W (No. 229), W-site Pd impurity at the screw dislocation (b = 1/2⟨111⟩), 1/2⟨111⟩ dislocation, line along ⟨111⟩, one defect every 8.2 Å along the dislocation | r2SCAN on PBEsol geometries (remark: this method missed its lab check) | dislocation binding energy Eb (Eb > 0 means attraction): 1.22 eV
Ti2GaC MAX phase (No. 194), r²SCAN geometry | HSE06 + Boltzmann transport with a constant mean free path (remark: not checked against measurements) | orbital contribution to the transverse MR ratio (3-axis avg., B·λ = 100 T·nm): 1.6 % | orbital contribution to the transverse MR ratio (3-axis avg., B·λ = 1000 T·nm): 51 % | longitudinal orbital magnetoresistance Δρ/ρ at Bℓ = 100 T nm, averaged over three axes: 0.47 % | longitudinal orbital magnetoresistance Δρ/ρ at Bℓ = 1000 T nm, averaged over three axes: 8.0 %
polar orthorhombic (Pca21) HfO2, (111) film at -2% biaxial strain, uniform polarization reversal through the tetragonal structure | r2SCAN+rVV10 (remark: this method missed its lab check; real films switch at far lower fields) | Ec (intrinsic, max. path slope, forward): 15.7 MV/cm | intrinsic coercive field for backward switching, from the steepest slope of the energy path: 15.7 MV/cm
monolayer SnSe in the SnS structure, at -4% biaxial strain, in a form with the cell's two metals shifted opposite ways, on the polar form's lattice | r²SCAN (remark: not checked against measurements) | energy referenced to the polar state: 47.66 meV per 4-atom cell
amorphous Al2O3 surface bearing 7.2 OH groups per nm², reaction [C6H5S]* + MoCl5 → Cl* + [C6H5S]MoCl4 at a full inhibitor layer of benzenethiol (bound by PhSH + OH* → C6H5S* + H2O; 2.7 per nm²), less one molecule per cell,, 1.11 nm² supercell | optB88-vdW//r2SCAN+rVV10 (remark: not checked against measurements; an unconfirmed saddle; one patch of a glass that a learned potential made; the slab has a lower form) | energy of the transition state with respect to the separated reactants: -1.21 eV | activation barrier relative to the adsorbed state: 0.62 eV
a single Al adatom on bare Si(100), with buckled dimers (p(2×2)) | r2SCAN+rVV10 (remark: may depend on the cell and k-mesh) | d_min(adatom–Si) at the lowest-energy adsorption site: 2.48 Å | vertical adatom height in the most favourable adsorption site, referenced to the clean surface's outermost atom: 1.10 Å | q_Bader at the most stable adsorption site: 1.06 e | unsigned Hirshfeld spin moment of the adatom in its ground-state adsorption site: 0.00 μB
ring species cyclo[CH2CH2CHCHCH] adsorbed on Si-terminated IrSi(011), axes ordered b < a < c | RPBE//rev-vdW-DF2 (remark: the same calculation in rev-vdW-DF2 missed its lab check) | formation energy w.r.t. CH4(g) + H2(g): 5.32 eV
amorphous InGaZnO4 surface bearing 6.9 OH groups per nm², reaction O-H* + HfCl4 → O-HfCl3* + HCl at a full inhibitor layer of (dimethylamino)trimethylsilane (bound by SiMe3(NMe2) + H* → SiC3H9* + C2H7N; 3.4 per nm²), less one molecule per cell,, 1.16 nm² supercell | HSE06-D3(BJ)//r2SCAN+rVV10 (remark: not checked against measurements; one patch of a glass that a learned potential made; the slab has a lower form) | reaction energy from the separated reactants to the separated products: -0.43 eV
reaction SiH(SiH3)(OH)-SiH3 + F⁻ (Si-Si cleavage, aqueous, Si cluster model), 3 added explicit waters, c(etchant) = 1 mol/L, along the associative path | ωB97M-V/C-PCM//B3LYP-D4 (remark: this method missed its lab check; the change with temperature is unreliable; rough, as its top isn't a saddle) | log10 of the per-bond transition state theory rate in s⁻¹ at 80 °C in 1 M etchant: 4.3
gas-phase reaction [CaBr2]2 → 2 CaBr2 | a collision-limit estimate on ωB97M(2)//PBE0-D3(BJ) (remark: not checked against measurements) | upper limit of log10 k∞ (k∞ in s⁻¹) at 200 °C: -5.3 | upper limit of log10 k∞ (k∞ in s⁻¹) at 300 °C: -1.4 | upper limit of log10 k∞ (k∞ in s⁻¹) at 400 °C: 1.4
reaction cyclo[C(CH3)N(CH3)SiHN(CH3)]* → SiHN(C(CH3)(NCH3))(CH3)* on Ir(111) | RPBE//rev-vdW-DF2 (remark: not checked against measurements) | reaction energy for separately adsorbed reactants and products: -0.13 eV
PtAl2 (Fm-3m), Cl migration by the interstitial mechanism, under 1 bar each of HCl and H2, as if the solution stayed dilute and no compound formed | PBEsol + harmonic transition-state theory on rescaled r2SCAN geometries and vibrations (remark: not checked against measurements; a lower, broken-up form of the interstitial isn't counted; an unconverged hop may be higher; the barrier differs much at the rougher settings that chose the path) | common logarithm of the permeability coefficient in atoms per metre per second at 100 °C: -27.8 | common logarithm of the permeability coefficient in atoms per metre per second at 400 °C: -7.4 | common logarithm of the permeability coefficient in atoms per metre per second at 800 °C: 2.1